r2SCAN meta-GGA predicts that nickel at the Σ3 (112)[1-10] symmetric tilt grain boundary in fcc copper (solute replacing Cu at 3.2 Å from the GB plane, coverage of 1 atom per 0.63 nm²) (remark: this method missed its lab check) has a solute segregation energy, referenced to a substitutional site in bulk Cu (negative values favour segregation) of 0.00 eV.